{"compound": "α-quartz SiO2(0001) with 9.7 geminal silanols per nm²", "system": "reaction O-H* + WF6 → O-WF5* + HF (first ligand exchange), 1.44 nm² cell", "method": "transition-state theory on rev-vdW-DF2//r²SCAN+rVV10", "remark": "r2SCAN+rVV10 missed its lab check on barriers; a lower path may exist", "log10 k for the surface reaction of the adsorbed reactant (k in s⁻¹, 300 °C)": 3.3, "log10 k for the surface reaction of the adsorbed reactant (k in s⁻¹, 400 °C)": 4.4}
{"compound": "the aqueous cleavage of the Si-Ge bond of Si(OH)F2-GeH3 (a cluster model of SiGe) by F⁻", "system": "3 further explicit waters, etchant at 1 mol/L, associative path", "method": "ωB97M-V/SMD//B3LYP-D4", "remark": "this method missed its lab check; ωB97M-V's barriers for Ge and SiGe are far above those from measured etch rates", "Gibbs free energy barrier at 25 °C (largest rise from the reactants or any preceding minimum) [kJ mol⁻¹]": 50.5, "log10 of the reaction rate per bond in 1/s from the Eyring equation at 25 °C with 1 M etchant": 3.9, "dilute-limit log k at 25 °C (k = second-order Eyring rate constant per bond in M⁻¹ s⁻¹)": 5.9}
{"compound": "regular Si-Ge bond near the interface of SiO2 on Ge(001)", "system": "0.2 Å into the amorphous SiO2 from interface 2, total charge 0, reaction: Si-Ge + H2O → Si-OH + H-Ge", "method": "HSE06", "remark": "one path at one site in one model; the bonds that change differ from those named; not checked against measurements", "activation energy of the forward reaction [eV]": 1.02, "energy of the transition state relative to the final state [eV]": 0.97, "reaction energy [eV]": 0.05}
{"compound": "a single Co adatom on Ru(0001) with Pd in a quarter of its top layer", "method": "transition-state theory on PBEsol with r²SCAN+rVV10's prefactor", "remark": "not checked against measurements; the added element's arrangement is assumed", "jump rate per path along the easiest diffusion direction at 25 °C [s⁻¹]": 0.0033, "jump rate per path along the easiest diffusion direction at 100 °C [s⁻¹]": 3.3, "jump rate per path along the easiest diffusion direction at 250 °C [s⁻¹]": 8800, "jump rate per path along the easiest diffusion direction at 400 °C [s⁻¹]": 700000}